## CO2 adsorption complex on an isolated two-dimensional WSe2 single layer, molecular adsorbate, areal density 0.66 nm⁻²
r2SCAN+rVV10 results
shortest nonbonded distance from adsorbate C to surface Se: 3.51 Å
largest change in C-O bond length on adsorption: 0.001 Å